Hole carriers in rock-salt sodium hydride was studied in HSE06 + SOC, where its peak relaxation-time-normalized power factor at 300 K equals 53 ×10¹⁰ W/(m K² s), its peak relaxation-time-normalized power factor at 600 K equals 110 ×10¹⁰ W/(m K² s) and its peak relaxation-time-normalized power factor at 900 K equals 140 ×10¹⁰ W/(m K² s).
Within HSE06 + SOC, electron carriers in orthorhombic yttrium oxyorthogermanate (Y2GeO5) in Pnma, #62 is found to have a S (300 K, doping 1e+18 cm⁻³) of -394 μV K⁻¹, a S (300 K, doping 1e+19 cm⁻³) of -205 μV K⁻¹ and a S (300 K, doping 1e+20 cm⁻³) of -64 μV K⁻¹.